Calculated properties

According to r²SCAN+rVV10, the reaction AlMe2(OiPr) → AlMe(OiPr)* + Me* (AlMe2(OiPr) = isopropoxodimethylaluminium) on a-HfO2 (6.7 OH/nm²) (1.19 nm² supercell) (remark: one patch of a glass that a learned potential made) has a Bader charge on the reacting Hf atom in the transition state of 2.65 e, a Bader charge on the reacting O atom in the transition state of -1.43 e, a Bader charge on the reacting Al atom in the transition state of 2.52 e and a Bader charge on the reacting C atom in the transition state of -0.57 e.